First-principles data

LuAuO2 (space group P63/mmc) was studied in PBEsol+U+D3, where its softest optical mode frequency at q = 0 (negative if unstable) equals 18.91 cm-1.
SrO₄Br₂ (space group Ccce) was studied in rVV10, where its softest optical mode frequency at q = 0 (negative if unstable) equals 71.11 cm-1.
Within r²SCAN+D3(BJ), phosphorus(III) chloride (space group P-1) is found to have a softest optical mode frequency at q = 0 (negative if unstable) of 31.60 cm-1.
Within GGA-PBEsol, Al₃As₂Sb (space group Pmn2₁) is found to have a softest optical mode frequency at q = 0 (negative if unstable) of 52.41 cm-1.
Within PET-OMAD-S (machine-learned potential), BeZnSi₂As₄ (space group I-42m) is found to have a softest optical mode frequency at q = 0 (negative if unstable) of 92.13 cm-1, a direction-averaged lattice contribution to the thermal conductivity at 300 K of 34.52 W/mK, a lattice thermal conductivity κ⊥ (normal to c) at 300 K of 36.30 W/mK, a c-axis lattice thermal conductivity at 300 K of 30.97 W/mK and a κl,avg (300 K, no isotope scattering) of 36.12 W/mK.
Within DFT-LDA, SnSiO₃ (space group R-3) (remark: doubtful: it relaxed to a cell whose proportions differ from the given one's by over 8%) is found to have a softest optical mode frequency at q = 0 (negative if unstable) of 121.7 cm-1.
Ti5Ru (space group P4/mmm) was studied in PET-MAD-S 1.6 (machine-learned potential), where its softest optical mode frequency at q = 0 (negative if unstable) equals 111.1 cm-1.
Ta₃NbAl₄ (space group Pm) was studied in r2SCAN meta-GGA, where its softest optical mode frequency at q = 0 (negative if unstable) equals 87.53 cm-1.
Within GGA-PBEsol, HfSi₃O₈ (space group C2/m) is found to have a softest optical mode frequency at q = 0 (negative if unstable) of -32.24 cm-1.
Ru₄Al₃Sn (space group Pmmm) was studied in PET-OMat-S (machine-learned potential), where its softest optical mode frequency at q = 0 (negative if unstable) equals 85.32 cm-1.
ScNaTe₂ (space group P-3m1) was studied in DFT-LDA, where its softest optical mode frequency at q = 0 (negative if unstable) equals 96.34 cm-1.
Within rVV10, Cu₂PbCl₆ (space group R3) is found to have a softest optical mode frequency at q = 0 (negative if unstable) of 52.34 cm-1.
Within PET-OMat-S+D3(BJ) (machine-learned potential), KAg₂PS₄ (space group I-42m) is found to have a softest optical mode frequency at q = 0 (negative if unstable) of 17.08 cm-1.
rutile-type zirconium oxide (space group P4₂/mnm) (at 8 GPa) was studied in PET-OMat-S (machine-learned potential), where its softest optical mode frequency at q = 0 (negative if unstable) equals 25.74 cm-1, its direction-averaged lattice contribution to the thermal conductivity at 300 K equals 15.94 W/mK, its lattice thermal conductivity κ⊥ (normal to c) at 300 K equals 14.12 W/mK, its c-axis lattice thermal conductivity at 300 K equals 19.56 W/mK and its κl,avg (300 K, no isotope scattering) equals 16.12 W/mK. When ZrO2 (cubic, Fm-3m) at ambient pressure is measured, the thermal conductivity is 2 W/(m K) (ceramic). When ZrO2 (phase not stated) at ambient pressure is measured, the thermal conductivity is 2 W/(m K) (273 to 1473 K).
BaIrNiAg (space group R3m) was studied in MACE-MPA-0 (machine-learned potential), where its softest optical mode frequency at q = 0 (negative if unstable) equals 51.16 cm-1.
In₃P₂As (space group P6₃mc) was studied in GGA-PBEsol, where its softest optical mode frequency at q = 0 (negative if unstable) equals 29.34 cm-1, its direction-averaged lattice contribution to the thermal conductivity at 300 K equals 28.06 W/mK, its lattice thermal conductivity κ⊥ (normal to c) at 300 K equals 29.94 W/mK, its c-axis lattice thermal conductivity at 300 K equals 24.31 W/mK and its κl,avg (300 K, no isotope scattering) equals 28.15 W/mK.
CaAg₂GeS₄ (space group I222) (+1.5% uniaxial strain along [100]) was studied in GGA-PBEsol, where its softest optical mode frequency at q = 0 (negative if unstable) equals 50.86 cm-1.
AuCu2Sn (space group P3m1) was studied in PET-OMat-S (machine-learned potential), where its softest optical mode frequency at q = 0 (negative if unstable) equals 40.25 cm-1.
Within GGA-PBEsol, Ta5V (space group P4/mmm) (-3% uniaxial strain along [110]) is found to have a softest optical mode frequency at q = 0 (negative if unstable) of 54.21 cm-1.
AgZnGaSe₃ (space group Cm) was studied in GGA-PBEsol, where its softest optical mode frequency at q = 0 (negative if unstable) equals 34.78 cm-1.
Within GFN1-xTB (tight binding), Ga5NP3As (space group Imm2) is found to have a softest optical mode frequency at q = 0 (negative if unstable) of 57.86 cm-1.
Within r2SCAN meta-GGA, PbMgSnTe₃ (space group Imm2) is found to have a softest optical mode frequency at q = 0 (negative if unstable) of -38.71 cm-1.
Within MACE-MPA-0 (machine-learned potential), CsAg2RhCl6 (space group R-3) is found to have a softest optical mode frequency at q = 0 (negative if unstable) of 33.99 cm-1.
TiTe2 (space group P63mc) was studied in r²SCAN+rVV10, where its softest optical mode frequency at q = 0 (negative if unstable) equals 20.70 cm-1.
Within PET-MAD-S 1.6 (machine-learned potential), InGaBP₃ (space group P6₃mc) is found to have a softest optical mode frequency at q = 0 (negative if unstable) of 42.07 cm-1.
dimolybdenum nitride (space group R-3m) (at 2 GPa) was studied in r2SCAN meta-GGA, where its softest optical mode frequency at q = 0 (negative if unstable) equals 130.1 cm-1.
Within r2SCAN meta-GGA, CdBiS₂I (space group C2/m) (on the lattice of MgBiS2I) is found to have a softest optical mode frequency at q = 0 (negative if unstable) of 34.79 cm-1.
As₂S₂Se (space group R-3m) was studied in HSE06+D3, where its softest optical mode frequency at q = 0 (negative if unstable) equals -94.18 cm-1.
Within GGA-PBEsol, InGa₆As₅Sb₂ (space group Imm2) is found to have a softest optical mode frequency at q = 0 (negative if unstable) of 32.09 cm-1.
Within GGA-PBEsol, SnGe₅C₂ (space group Cmm2) (at 4 GPa) (remark: doubtful: the cell's symmetry or starting geometry may have kept it from a lower structure) is found to have a softest optical mode frequency at q = 0 (negative if unstable) of 66.63 cm-1.
Co₂PdSi₂ (space group P4/mbm) was studied in GGA-PBEsol, where its softest optical mode frequency at q = 0 (negative if unstable) equals 26.33 cm-1, its phonon-limited basal-plane resistivity at 300 K equals 23.50 micro-ohm cm, its ρph(300 K) along c equals 12.33 micro-ohm cm, its electron-phonon coupling parameter equals 0.269 and its average distance an electron travels between collisions at 300 K equals 7.550 nm.
Ga₇P₂Bi₂Sb₃ (space group R3m) was studied in r2SCAN meta-GGA, where its softest optical mode frequency at q = 0 (negative if unstable) equals 25.43 cm-1.